Mg<sub>2</sub>SnSiP<sub>4</sub> (I-4, tetragonal); r2SCAN meta-GGA; density: 2.89 g/cm^3; energy relative to competing phases: 4 meV/atom; energy of cohesion: 3.58 eV/atom
MnGaAl<sub>3</sub> (R-3m, rhombohedral); r2SCAN meta-GGA; cell volume per atom: 17.7 Å³/atom
Mg<sub>14</sub>AlSn (P-6m2, hexagonal), (0001)-oriented surface; r2SCAN meta-GGA; surface energy γ: 0.51 J/m²
Zr<sub>3</sub>S (Cmcm, orthorhombic); the RPA on formation and cohesion (on r2SCAN's orbitals); E<sub>coh</sub> (RPA): 6.03 eV/atom
GeS (Cmcm), scheme: MBD-FI, parts: layers; HSE06+MBD-FI (on r2SCAN+rVV10's structures); exfoliation energy E<sub>exf</sub> from HSE06 with the MBD-FI dispersion correction: 28.4 meV/Å^2
Fe<sub>3</sub>Ir<sub>5</sub> (Cmmm, orthorhombic); r2SCAN meta-GGA; modulus of rigidity: 140 GPa; elastic modulus: 359 GPa
Bi<sub>2</sub>Sn<sub>2</sub>Te<sub>5</sub> (P-3m1, trigonal); r2SCAN+rVV10; cell volume per atom: 33.5 Å³/atom
cadmium telluride, spin-unpolarized; r2SCAN+rVV10; density: 5.75 g/cm^3; energy of cohesion: 2.43 eV/atom [expt.: CdTe (F-43m): density 5.9 g/cm³ (298 K), cohesive energy 2.2 eV per atom]
MnTi3V2(PO4)6 (R3); r2SCAN+U; formation energy from the elements: -2.69 eV/atom
kyawthuite (BiSbO4) (C2/c); derived from r2SCAN and from the RPA on the volume (on r2SCAN's orbitals); RPA-induced shrinkage: 1.3 %
NaMgAs (P4/nmm, tetragonal); r2SCAN+rVV10; net magnetization: 0.00 μB per atom
TaNb<sub>2</sub>C<sub>2</sub> (R-3m, rhombohedral); r2SCAN meta-GGA; formation energy from the elements: -0.65 eV/atom